Computed values

According to r2SCAN+rVV10, tetrakis(dimethylamido)hafnium adsorbed on a full inhibitor layer of benzoic acid (bound by PhCOOH + OH* → C7H5O2* + H2O; 5.0 per nm²), less one molecule per cell, on amorphous HfO2 with 6.7 OH per nm² (1.19 nm² cell) (remark: not checked against measurements; one patch of a glass that a learned potential made) has a molecular adsorption energy, E(surface + molecule) − E(surface) − E(molecule) of -0.76 eV.